Computed values

gamma-InSe (space group No. 160), nitrogen interstitial (N_i) by DD-RSH-CAM → shortest N–In separation, defect charge 0 2.08 Å, shortest N–In separation, defect charge -1 2.07 Å